Mo2S3Se [Pm] was studied in PBE+D3(BJ), where its ΔH_f equals -0.93 eV atom⁻¹.
Within AM05, chromium tetraboride [Immm] (remark: doubtful: it includes the strain energy of another functional's geometry) is found to have a ΔH_f of -0.34 eV atom⁻¹.